DFT results

r2SCAN meta-GGA predicts that monoclinic alite (tricalcium silicate) [Cm, no. 8] has an E_form of -3.25 eV per atom. As measured, Ca3SiO5 (hatrurite, R3m) has a formation enthalpy of -3.3732 eV/atom (298 K).
r2SCAN+U gives NaLaCoWO6 [P21] an E_form of -2.53 eV per atom.
r2SCAN meta-GGA gives trigonal CsRe(PO4)2 [P-3, no. 147] an E_form of -2.17 eV per atom.
r2SCAN meta-GGA gives orthorhombic MoIrPt [Imm2, no. 44] an E_form of -0.31 eV per atom.